| compound | symmetry | method | remark | result |
|---|---|---|---|---|
| VMoIr10 | Imm2 | PBEsol | - | D(E) averaged from about 0.4 eV below to about 0.4 eV above E_F 0.834 states/eV per atom |
| hexagonal VIrSi | #189 | OFR2 | doubtful | ΔE_f -0.63 eV/atom |